| formula | symmetry | functional | incompressibility [GPa] |
|---|---|---|---|
| cubic LaInF6 | Fm-3m, #225 | WC | 74 |